GeHfO₄ (P6₃mc) by r²SCAN (remark: without LO-TO splitting) => maximum zone-center phonon frequency (no LO-TO splitting) 1033 1/cm
Ga₄Al₄N₇As (Pm), +1.6% uniaxial deformation along [100] by PBE+D3(BJ) => DOS near E_F (about ±0.4 eV) 0.055 states/eV per atom
Zn₂ScAl₃O₈ (R3̄m) by CHGNet 0.3.0 (machine-learned potential) => volume per atom 10 Å³ per atom
YSc₂Ga₂N₅ (R3m) by MACE-MPA-0 (machine-learned potential) => lowest q = 0 optical phonon frequency ν_opt (minus sign if imaginary) -134.3 1/cm
MgZnSn₄O₁₀ (Amm2) by r²SCAN => modulus of rigidity (Hill average) 61.99 GPa, isotropic Young's modulus in the Voigt–Reuss–Hill (VRH) scheme 164.3 GPa, ν_VRH 0.325, longitudinal wave velocity of the polycrystalline aggregate 6.433 km s⁻¹, transverse wave speed c_T in a polycrystalline solid 3.276 km s⁻¹
MgSiP2 (Pna21), on the lattice of MgSiAs2 by GGA-PBEsol (remark: without LO-TO splitting) => maximum zone-center phonon frequency (no LO-TO splitting) 434 1/cm
Pb₂ZrHfO₆ (R3m) by HSE06@PBE => calculated lowest direct band-gap energy E_dir 4.515 eV
Rb₃BrI₂ (P3̄m1), keeping the K₃BrI₂ lattice by GGA-PBE => directionally averaged hole effective mass (harmonic mean) 1.219 m0
ZnO (F4̄3m), uniaxially strained by +3% along [111], zero transverse strain by GGA-PBEsol => ⟨d_NN⟩ 1.993 Å, shortest center-to-vertex distance in the Zn coordination polyhedron 1.993 Å, first-shell Zn bond distance (max.) 1.999 Å
AlSiGeTaO8 (I-4m2), -0.5% biaxial strain in the (001) plane by r²SCAN (remark: doubtful) => directionally averaged hole effective mass (harmonic mean) 1.437 m0
BaTl₂ (P6/mmm) by PBE+D3 => formation enthalpy -0.4 eV atom⁻¹
K₂NaInAs₂ (Ibam), keeping the K₂NaGaAs₂ lattice by GGA-PBE => ⟨d_NN⟩ 2.968 Å, average of the 4 shortest interatomic distances from the In site 2.736 Å
Rb₄GaVF₁₂ (P3̄m1), +3% uniaxial deformation along [0001] by GGA-PBEsol => total (electronic + ionic) dielectric constant 7
K₂AgSb (Cmcm) by mBJ => effective mass of electrons 0.52 m0
InGa₃Al₂N₆ (R3), ε_biax = -1.5% in the (0001) plane by LDA => effective mass of electrons 0.21 m0
TiN (Fm3̄m), keeping the TiC lattice by PW91 (remark: without LO-TO splitting) => maximum zone-center phonon frequency (no LO-TO splitting) 445 1/cm
ordered Sn₂.₂₅Ge₀.₇₅O₄ (C222) by r²SCAN => directionally averaged hole effective mass (harmonic mean) 1.295 m0
ordered Sc₀.₅Al₀.₅N (Cm), +3% uniaxial deformation along [001] by PET-OMat-S (machine-learned potential) => total energy per atom referenced to zero strain 2.203 meV atom⁻¹, uniaxial stress (+ tensile, − compressive) 2.181 GPa
Ge₂Bi₂Te₅ (Cm), ε_biax = +2% in the (010) plane by PET-OMAD-S (machine-learned potential) => total energy per atom referenced to zero strain 5.497 meV atom⁻¹, average in-plane stress (tensile positive) 1.333 GPa
ordered ZnTe₀.₂₅Se₀.₇₅ (P4̄3m), at 2 gigapascals by GGA-PBE (remark: doubtful) => total (electronic + ionic) dielectric constant 11
bct Sn (I4/mmm) by GGA-PBEsol => elastic Debye temperature θ_D 149.6 K; vs measured: Sn (phase not stated): Debye temperature = 195 K (calorimetric, low-temperature limit)
LiInHf2O6 (Pmm2) by GGA-PBE => calculated VBM–CBM gap 2.2 eV
Ag₂ZnGeH₈ (P3m1) by AM05 => DOS near E_F (about ±0.4 eV) 0.111 states/eV per atom
CeOTe (F-43m) by GGA-PBEsol => crystal density 6.474 g/cc, ⟨d_NN⟩ 2.870 Å, lattice parameter a 6.627 Å, average of the 4 shortest interatomic distances from the Te site 2.870 Å